Computed values

ordered SnS1.5Se0.5, isolated sheet | PBEsol | formation enthalpy: -0.4 eV/atom
Si3Ge2Sn (P3m1) | PBE (remark: doubtful: it includes the strain energy of another functional's geometry) | formation enthalpy: 0.1 eV/atom
HfTiSn2O8 (P3m1) | MACE-MPA-0 (machine-learned potential) | formation enthalpy: -2.4 eV/atom
In2NAs (P3m1) | AM05 (remark: doubtful: it includes the strain energy of another functional's geometry) | formation enthalpy: 0.1 eV/atom
TaW2 (Fmmm) | PBE | formation enthalpy: -0.1 eV/atom
Cd2Zn2S3Te (Pm) | PBEsol | formation enthalpy: -0.6 eV/atom
ordered Mg0.5Zn0.5Cl2 (C2/m) | PET-MAD-S 1.6+D3(BJ) (machine-learned potential) | formation enthalpy: -1.8 eV/atom
YSc4AlIn2N8 (Pm) | PBEsol | formation enthalpy: -1.3 eV/atom